First-principles data

formula; symmetry; functional; remark; result
monoclinic Na3LiCr2S6; C2/m; r2SCAN; -; calculated band gap 0.00 eV
monoclinic NbSeI3; C2/c; r²SCAN+rVV10; -; energy separation ΔE to the next valence band 0.00 eV
monoclinic Li2Fe(AsO4)(CO3); P2_1/m; r²SCAN+U; -; "m_e* (DOS) 14 m_0; effective density of states at the conduction band edge at room temperature 1.2e+21 cm^-3; separation between the lowest conduction band and the next one of the same spin 0.00 eV; hole mass 33 m_0; hole DOS mass m_dh 15 m_0; effective density of states in the valence band at room temperature 1.4e+21 cm^-3"
CsAuSnS3; C2/m; r²SCAN+rVV10; -; volume 30.2 Å³ per atom
hexagonal ScCo3GeC; P6/mmm; r2SCAN; -; "3d-projected local density of states at the Fermi level per eV per scandium atom 0.30; 3d-projected local density of states at the Fermi level per eV per cobalt atom 0.28; 4s-projected local density of states at the Fermi level per eV per germanium atom 0.007; 4p-projected local density of states at the Fermi level per eV per germanium atom 0.073; 2p-projected local density of states at the Fermi level per eV per carbon atom 0.098"
monoclinic CaNiGe; P2_1/c; r2SCAN; -; "ε′(633 nm) -2.5; imaginary dielectric function ε_2(633 nm) 17"
monoclinic CsBaHgBr5; C2/c; r²SCAN+rVV10; -; "number of 4p electrons per bromine atom in filled states 5.7; mean energy of the filled bromine 4p states measured from the valence band edge -0.83 eV"
monoclinic Ba9La2S12; C2/m; HSE06; -; calculated band gap 3.16 eV
rhombohedral Mg2Ir3Sn; R-3m; r2SCAN; -; "lightness in the CIE L*a*b* color space 82; a* (CIELAB colour) -1; CIELAB b* (+ yellow, − blue) 2; chroma C* 3"
tetragonal CoRh2Al3; P4/mmm; r2SCAN; metallic, and in good metals electrons carry most of the heat; "ratio of bulk to shear moduli (K/G) 1.68; compressional wave velocity 6.95 km s⁻¹; S-wave velocity V_S 4.00 km s⁻¹; mean sound speed 4.45 km s⁻¹; Debye temp. 569 K; amorphous limit of the lattice thermal conductivity 1.5 W/(m K)"
NiPdGa; P4/nmm; r2SCAN; -; "Bader volume averaged over Ni sites 11.5 Å^3; Bader volume averaged over Pd sites 17.1 Å^3; Bader volume averaged over Ga sites 11.4 Å^3"
MgPt9In2; P4/mmm; r2SCAN; -; "average net Bader charge per Mg atom 1.66 e; average net Bader charge per Pt atom -0.44 e; average net Bader charge per In atom 1.15 e"
monoclinic SrCa6La; C2/m; r2SCAN; metallic, and in good metals electrons carry most of the heat; "ratio of bulk to shear moduli (K/G) 1.96; compressional wave velocity 3.67 km s⁻¹; S-wave velocity V_S 2.02 km s⁻¹; mean sound speed 2.25 km s⁻¹; Debye temp. 189 K; amorphous limit of the lattice thermal conductivity 0.34 W/(m K)"
orthorhombic Sr3In4Ge4; Immm; r2SCAN; -; "average net Bader charge per Sr atom 1.37 e; average net Bader charge per In atom -0.03 e; average net Bader charge per Ge atom -1.00 e"
orthorhombic K2SeO4; Fddd; HSE06; -; calculated band gap 5.85 eV
SrMgSnBr6; P42nm; r²SCAN+rVV10; -; volume 33.2 Å³ per atom
Ba3HfS5; I4/mcm; r²SCAN+rVV10; -; formation energy per atom -2.24 eV per atom
MnFeCo2Ir2Ga2; P-4m2; r2SCAN; -; "elastic shear modulus 88.9 GPa; Young modulus 234 GPa; ν 0.31; theoretical density 12.2 g/cm³; bulk modulus 210 GPa; universal anisotropy index A^U 1.3"
trigonal MgZnNiF6; P-31c; r²SCAN+U; -; net magnetic moment μ 0.00 μ_B/atom
cubic Cu13CrGe3S16; P-43n; r2SCAN; -; "number of 3d electrons per copper atom in filled states 9.7; E_F-referenced center of mass of the occupied Cu 3d partial DOS -2.26 eV; number of 3d electrons per chromium atom in filled states 5.2; E_F-referenced center of mass of the occupied Cr 3d partial DOS -3.06 eV; number of 4s electrons per germanium atom in filled states 1.2; E_F-referenced center of mass of the occupied Ge 4s partial DOS -10.59 eV"
SrAu3Ge; I4mm; r2SCAN; -; "ε′(633 nm) -12; imaginary dielectric function ε_2(633 nm) 26"
monoclinic Y2Co2Al; C2/c; r2SCAN; -; "C11 137 GPa; C12 62.2 GPa; C13 62.7 GPa; C22 107 GPa; C23 62.9 GPa; C33 136 GPa"
monoclinic BiVO3F; P2_1/c; r²SCAN+U; -; "effective density of states in the valence band at room temperature 1.3e+21 cm^-3; valence-band separation E_v1 − E_v2 within the VBM spin channel 0.00 eV; energy distance to the opposite-spin VBM 1.37 eV"
cubic Fe3Ir; Fm-3m; r2SCAN; -; "total DOS at the Fermi energy calculated with SOC 0.31 per eV per atom; atomization energy per atom with SOC 5.21 eV per atom"
tetragonal Ba5InI4; I4/m; r²SCAN+rVV10; -; "electric field gradient V_zz at In 4.54 ×10²¹ V/m²; In-site field-gradient asymmetry parameter 0.00; size of the In NMR quadrupolar coupling C_Q 84.7 MHz; highest pure quadrupole resonance frequency of indium 14.1 MHz; electric field gradient V_zz at I -2.81 ×10²¹ V/m²; I-site field-gradient asymmetry parameter 0.85"
Fe6NiGe; C2/m; r2SCAN; -; "C11 271 GPa; C12 126 GPa; C13 97.2 GPa; C22 244 GPa; C23 111 GPa; C33 296 GPa"
monoclinic MnPaP2N6; C2/c; r2SCAN; -; "Bader volume averaged over Mn sites 8.1 Å^3; Bader volume averaged over Pa sites 15.8 Å^3; Bader volume averaged over P sites 3.5 Å^3; Bader volume averaged over N sites 13.1 Å^3"
orthorhombic Y4NiSe3; Cmmm; r2SCAN; -; "C11 127 GPa; C12 32.7 GPa; C13 60.9 GPa; C22 141 GPa; C23 34.8 GPa; C33 122 GPa"
InSbI4; C2/m; HSE06; -; calculated band gap 1.25 eV
trigonal LaYNi2Ge2; P-3m1; r2SCAN; metallic, and in good metals electrons carry most of the heat; "ratio of bulk to shear moduli (K/G) 2.71; compressional wave velocity 4.62 km s⁻¹; S-wave velocity V_S 2.30 km s⁻¹; mean sound speed 2.58 km s⁻¹; Debye temp. 283 K; amorphous limit of the lattice thermal conductivity 0.70 W/(m K)"
orthorhombic La2WN3; Immm; r2SCAN; -; "ε′(633 nm) 2.3; imaginary dielectric function ε_2(633 nm) 12"
C12H10CoN6O6; P21/c; r²SCAN+rVV10 shifted to the HSE06 gap; -; "optical absorption edge at 1 μm⁻¹ (direct transitions only) 4.31 eV; calculated absorption threshold measured from the band-gap energy 0.51 eV; optical absorption edge at 10 μm⁻¹ (direct transitions only) 4.73 eV; coefficient of direct absorption for 589 nm light 0.00 per μm; ideal solar cell efficiency η (thickness L = 0.5 μm, direct absorption) 0.0 %"